{"compound": "VPtTe4 (vanadium platinum telluride)", "space_group": "P2/m, No. 10", "system": "at a pressure of 4 GPa", "method": "GGA-PBEsol", "a [Å]": 5.483, "b-axis lattice constant [Å]": 3.760, "lattice parameter c [Å]": 6.754, "crystal density [g/cc]": 9.023, "mean nearest-neighbor separation [Å]": 2.656, "shortest Pt–neighbor distance in the first coordination shell [Å]": 2.645}
{"compound": "Li2TiMoO6 (lithium titanium molybdenum oxide)", "space_group": "P4/mmm, No. 123", "system": "at a pressure of 5 GPa", "method": "GGA-PBE", "a [Å]": 3.819, "lattice parameter c [Å]": 7.662, "crystal density [g/cc]": 3.770, "mean nearest-neighbor separation [Å]": 1.975, "shortest Li–neighbor distance in the first coordination shell [Å]": 2.296, "distance from Li to its farthest first-shell neighbor [Å]": 2.296}
{"compound": "Na-Mn-Bi compound NaMnBi", "space_group": "P4/nmm, No. 129", "system": "+1.5% (110) biaxial strain", "method": "LDA", "harmonic average of the effective mass of holes over crystal directions [m₀]": 0.231, "largest local spin magnetic moment μ_spin [μB]": 3.733, "observed": "unstrained NaMnBi (PbFCl type, P4/nmm): ordered moment 4.58 μB (for Mn, extrapolated to 0 K)"}
{"compound": "Th2SbPTe2", "space_group": "P-4m2", "system": "on the lattice of Th2AsPTe2", "method": "LAK", "calculated E_gap [eV]": 0.00}
{"compound": "copper aluminum oxide", "space_group": "P4mm, No. 99", "method": "LDA", "electronic DOS in a window of about ±0.2 eV centered on the Fermi energy [states/eV per atom]": 0.265, "average v_F [10⁵ m/s]": 1.761}
{"compound": "cadmium tin phosphide", "space_group": "R3m, No. 160", "method": "GGA-PBEsol", "electronic DOS in a window of about ±0.2 eV centered on the Fermi energy [states/eV per atom]": 0.138}
{"compound": "Co-Ni compound Co2Ni", "space_group": "Cm, No. 8", "system": "+1% [001] uniaxial strain", "method": "r²SCAN", "electronic DOS in a window of about ±0.2 eV centered on the Fermi energy [states/eV per atom]": 0.824, "spin polarization near E_F [%]": -69.51, "largest local spin magnetic moment μ_spin [μB]": 1.899, "strain energy per atom [meV per atom]": 0.786, "applied uniaxial stress (σ > 0 for tension) [GPa]": 2.547}
{"compound": "SnMoTeO8", "space_group": "P3m1", "method": "HSE06@PBE", "calculated E_g^dir [eV]": 3.211}